First-principles data

NaInO2 (R-3m) was studied in GGA-PBEsol, where its atomic volume equals 12.5 Å³ per atom.